Within LDA, VPd₂Zn (P4/mmm) is found to have an atomic volume of 13 A^3/atom.
HfGaGe (Imma) was studied in r2SCAN+SOC, where its atomic volume equals 18 A^3/atom.